Simulation summary

r²SCAN+rVV10 gives a Si atom (in SiH2; bonded to 2 H, and to 4 Mo of the surface) of reacted SiH3Cl (split into SiH2 (on Mo), H (on Mo) and Cl (on Mo)) on uncovered (110) face of molybdenum (coverage 0.89 × 10¹⁴ cm⁻²) (remark: other products may be lower) a shortest bond length Si-H of 1.49 Å, a longest bond length Si-H of 1.70 Å, a shortest bond length Si-Mo (to the surface) of 2.46 Å, a longest bond length Si-Mo (to the surface) of 2.86 Å and a height above the adsorbate-free surface's top heavy atom of 1.9 Å.